First-principles data

Within HSE06, HfTiN (space group P2/m) is found to have a DOS within ~0.4 eV of EF of 0.439 states/eV per atom.
Within r²SCAN+D3(BJ), a sheet of Te2Se (two layers, turned 180°, Te over Se) (remark: doubtful) is found to have an ionisation energy of 5.78 eV.
PdPtAuZn (space group P4/mmm) (1 + 1 superlattice) was studied in r2SCAN, where its ΔEf equals -0.31 eV/atom.
Within CAM-B3LYP, ZnIn2GeAs4 (space group I-42m) is found to have a computed energy gap of 2.68 eV.
Within mBEEF, PdAuSn8 (space group C222) (1 + 1 superlattice) is found to have a DOS within ~0.4 eV of EF of 0.397 states/eV per atom.
V4W2MnFe (space group Pmm2) was studied in SevenNet-0 (machine-learned potential), where its average volume per atom equals 13.3 Å³/atom.
ScAgCuGa (space group F-43m) was studied in HSE06, where its highest phonon frequency at q = 0 for the cell used in the calculation equals 233.7 cm-1 and its ν (Hill average) equals 0.372.
Hf2Zr2MnFe3 (space group P4/mmm) (4 + 4 superlattice) was studied in MACE-MPA-0 (machine-learned potential), where its ΔEf equals -0.23 eV/atom.
Within RS-DDH, K2TaNbO6 (space group R3m) (1 + 1 superlattice) is found to have a photon energy at which the absorption coefficient reaches 10 μm⁻¹ of 4.702 eV, a reflectivity at 589 nm of 13.57 %, an index of refraction at 589 nm of 2.167, a k at 589 nm of 0.000, an index of refraction at 193 nm of 2.026 and a k at 193 nm of 1.352. Experimentally, KTa0.5Nb0.5O3 (alloy) has a refractive index of 2.275 (film, at 488 nm).
Within r2SCAN, AuInGeS4 (space group I-4) (remark: doubtful: it includes the strain energy of another functional's geometry) is found to have a ΔEf of -0.41 eV/atom.
Within r2SCAN, LuScCu2Si2 (space group P-3m1) (1 + 1 superlattice) is found to have a ΔEf of -0.68 eV/atom.
ScAlTe3 (space group Imm2) (1 + 1 superlattice) was studied in SevenNet-0 (machine-learned potential), where its average volume per atom equals 40.3 Å³/atom.